First-principles data

## Sr2IrN3 (space group Immm, No. 71)
rev-vdW-DF2 results
magnetic moment: 0.0 μB per atom

## CuBO2 (space group R-3m)
vdW-DF-cx results
magnetic moment: 0.0 μB per atom

## Li2CoO2F (space group P-3m1, No. 164)
r²SCAN+U results
magnetic moment: 0.0 μB per atom

## A15 Nb3Ge (space group Pm-3n, No. 223)
r2SCAN meta-GGA results
remark: the magnetic order is undecided
magnetic moment: 0.1 μB per atom

## YOs3B2 (space group P6/mmm)
r2SCAN meta-GGA results
magnetic moment: 0.0 μB per atom

## MgPtAl2 (space group Fm-3m, No. 225)
r2SCAN meta-GGA results
magnetic moment: 0.0 μB per atom

## CsBr4Cl (space group P2_1/m, No. 11)
r²SCAN+rVV10 results
magnetic moment: 0.0 μB per atom

## Ba2AsBr (space group R-3m, No. 166)
r²SCAN+rVV10 results
magnetic moment: 0.0 μB per atom